Ca2Zn5Ga3 [Ibam]; r2SCAN; Bader volume averaged over Ca sites 14.4 Å^3; Bader volume averaged over Zn sites 18.6 Å^3; Bader volume averaged over Ga sites 21.6 Å^3
TlNa2AsBr6 [R3, rhombohedral]; r2SCAN+rVV10; principal component of the electric field gradient at the thallium site 2.53 ×10²¹ V/m²; quadrupole asymmetry parameter for thallium 0.00; principal component of the electric field gradient at the arsenic site 0.00 ×10²¹ V/m²
Ru2Zr3 [P4/mmm, tetragonal]; r2SCAN; ρλ product along the least favorable axis 32.9 ×10⁻¹⁶ Ω m²
Ag3MgBa2As4 [P-4m2, tetragonal]; r2SCAN; calculated bandgap 0.00 eV
AlRhCa [Pbcm, orthorhombic]; r2SCAN; optical absorption per unit volume of a small spherical particle in water between 400 and 700 nm 21 μm²/μm³; optical absorption per unit volume of a small spherical particle in water between 700 and 1350 nm 5.6 μm²/μm³
RhLi3F6 [R-3, rhombohedral]; r2SCAN; G-modulus 21.9 GPa; elastic modulus (E) 58.2 GPa; Poisson ratio 0.33; crystal density 3.76 g cm⁻³; bulk modulus 56.6 GPa; universal elastic anisotropy index 1.1
RhNi2Mo [Pnma, orthorhombic]; r2SCAN; L* 85; redness (a*) 0.00; b* value -3; CIE 1976 a,b chroma 3
Ni9S8 [Fm-3m]; r2SCAN; optical absorption per unit volume of a small spherical particle in water between 400 and 700 nm 30 μm²/μm³; optical absorption per unit volume of a small spherical particle in water between 700 and 1350 nm 8.6 μm²/μm³
Al4Ni5Zr [P4/mmm, tetragonal]; r2SCAN; Im ε_inter at ħω = 3 eV 10; Im ε_inter at ħω = 5 eV 9.0
Eu3HgO [Pm-3m]; r2SCAN+rVV10; Eu 5d partial density of states at the Fermi level per eV per Eu atom 0.79; Eu 4f partial density of states at the Fermi level per eV per Eu atom 1.04; Hg 5d partial density of states at the Fermi level per eV per Hg atom 0.027; O 2p partial density of states at the Fermi level per eV per O atom 0.043
FeMnHf [Imma, orthorhombic]; r2SCAN; ρλ product along the least favorable axis 15.7 ×10⁻¹⁶ Ω m²; charge-current spin polarization Pj 45 %
AlMo [Fd-3m, cubic]; r2SCAN; volume 14.9 A^3/atom